Simulation summary

r²SCAN+rVV10 predicts that the etch step F2(g) → F (on a further Si) + F (on the site's own Sn and its neighbour Si), with the surface's Sn-Si parted (the first reaction of F2 near the Sn-Si back bond of (*Si)2(*SiF)SnF; Sn in place of the reacting Si atom) on fluorine-passivated Si(100)-2×1 surface with one fluorine atom on each dimer atom (A_cell = 1.18 nm²) (remark: its k-points omit Γ, so the gap may be too wide) has a slab valence band maximum (VBM) including surface states, relative to vacuum, before reaction of -6.86 eV and an E_LUMO − E_vac of the slab before reaction of -5.47 eV. r²SCAN+rVV10 gives the reaction O-WCl4* + H2O + H2O → O-WCl3(OH)* + HCl + H2O (co-reactant's ligand exchange; following O-H* + WCl5 → O-WCl4* + HCl; the grafted W is bonded to one O and one OH of the surface) on α-cristobalite SiO₂(101) with 4.9 Q3 silanols (single Si-OH) per nm² (in-plane supercell area 1.63 nm²) (remark: the saddle may be that of another motion) a ZPE(TS) − ZPE(adsorbed state) of -0.17 eV and a zero-point energy correction to the transition-state energy relative to the separated reactants of 0.03 eV. optB86b-vdW predicts that a bilayer of GaSe-type Ga2SSe (S-Ga-Ga-Se from the bottom) on PtSe2 midway between AbC AccA and AbC BaaB stacking (site letters run upward, cations lowercase and anions uppercase, layers constrained to equal in-plane lattice constants) (remark: not checked against measurements; sensitive to the choice of valence shells) has an energy relative to AbC AccA stacking of 16.32 meV per unit cell and an interlayer spacing d (between the facing atomic planes) of 3.173 Å. r²SCAN+rVV10 gives initially bare ZrN(100) with 9.5 N per nm² removed and 3 F put in place of each (0.84 nm² slab cell) (remark: a rebuilt layer, which a real surface needn't reach; from a provisional projection; its electronic state is in doubt) a mean ICOHP per F–Zr bond, added F with 2 Zr neighbours of -3.79 eV and an ICOBI bond index of the F–Zr bonds, averaged over added F with Zr coordination number 2 of 0.42. DFT-r2SCAN predicts that an In atom (bonded to 5 O; to 6 O without the defect; 2.19 Å from the defect) at an O vacancy (charge +2; the missing O was bonded to 3 In and 1 Zn; nearest metals In at 2.2 Å, Zn at 2.2 Å, In at 2.5 Å, In at 2.5 Å and Zn at 3.2 Å) in non-crystalline In-Zn oxide of metal composition In:Zn = 1:2 (remark: such values missed their lab check, which had only other elements; a learned potential made the glass; includes a lasting rearrangement of the glass; the sign means little, as η is near 1) has a QCC C_Q for In-115 of -254 MHz and a quadrupole asymmetry parameter η of 0.92. r²SCAN ΔSCF predicts that a substitutional Co dopant (CoC) in cubic diamond (carbon) (charge +1, atom: C with 3 C at 1.51 Å and 1 Co at 1.74 Å, 1.7 Å from the defect) (remark: such values missed their lab check; one k-point can split like atoms by about 0.3 eV) has an initial-state term of ΔEB(C 1s) (defective minus perfect crystal) of 0.60 eV. ωB97M-V//r²SCAN+rVV10 predicts that GaMe3 adsorbed on hydroxylated α-Al2O3(0001), with 5.1 terminal OH and 5.1 bridging OH per nm² (coverage 0.73 per nm², intact) (remark: not checked against measurements) has an adsorption energy (negative if bound) of -0.95 eV. binary-encounter-Bethe (BEB) theory on Hartree-Fock orbitals with an ωB97M-V threshold predicts that gaseous Ru(acac)3 (name: tris(acetylacetonato)ruthenium) (remark: not checked against measurements) has a Maxwellian EII rate coefficient at kT_e = 2 eV of 1.2e-15 m³/s and a Maxwellian EII rate coefficient at kT_e = 3 eV of 8.5e-15 m³/s.